{"formula": "tetragonal AcOI", "sg": "P4/nmm", "xc": "r2SCAN+rVV10", "heat of formation [eV/atom]": -3.11}
{"formula": "Ti4TaN5", "sg": "R3m", "xc": "DFT (r2SCAN)", "heat of formation [eV/atom]": -1.81}
{"formula": "monoclinic ordered TlHg1.5Cd1.5SnAsSe6", "sg": "C2", "xc": "r2SCAN+rVV10", "heat of formation [eV/atom]": -0.40}
{"formula": "tetragonal CoBe4", "sg": "I4/m", "xc": "DFT (r2SCAN)", "heat of formation [eV/atom]": -0.15}
{"formula": "cubic Sr2HgGe", "sg": "Fm-3m", "xc": "DFT (r2SCAN)", "heat of formation [eV/atom]": -0.65}
{"formula": "orthorhombic NaNbSiO5", "sg": "Pnma", "xc": "DFT (r2SCAN)", "heat of formation [eV/atom]": -2.84}
{"formula": "monoclinic Gd2Si2O7", "sg": "C2/m", "xc": "DFT (r2SCAN)", "heat of formation [eV/atom]": -3.44}
{"formula": "monoclinic Cs5SiBiAs2", "sg": "P21/m", "xc": "DFT (r2SCAN)", "heat of formation [eV/atom]": -0.54}